| Formula | System | Method | Remark | Energy relative to the preferred form with site symmetry m [eV] | Mean NN distance dNN of As [angstrom] | Shortest As nearest-neighbor distance [angstrom] | Maximum nearest-neighbour distance of As [angstrom] | off-centre displacement of arsenic [angstrom] |
|---|---|---|---|---|---|---|---|---|
| ZnO (P63mc) at a doping level of 1.2×10²¹ cm⁻³ (2.78% substitution of Zn by As) | periodic array of neutral dopants, at the undoped r2SCAN lattice, a competing form, site symmetry 3m | r2SCAN meta-GGA | not checked against measurements | 0.29 | 1.999 | 1.873 | 2.041 | 0.17 |